{"formula": "Mo(110) (clean surface)", "case": "surface Mo atom (bonded to H and 10 Mo; level with the adsorbate-free surface's top heavy atom; one of 3 alike) beside reacted HBr (split into Br (on Mo) and H (on Mo)), at a coverage of 0.89/nm²", "xc": "r²SCAN ΔSCF on r²SCAN+rVV10 geometries", "remark": "other products may be lower", "EB(Mo 3d5/2) (EF = 0, calibrated to one experimental line) [eV]": 227.74, "Mo 3d5/2 relative binding energy (substrate line set to zero) [eV]": -0.15, "initial-state Mo 3d5/2 chemical shift referenced to the substrate signal [eV]": -0.01, "final-state relaxation term in BE(Mo 3d5/2) − BE(substrate Mo 3d5/2) [eV]": -0.14}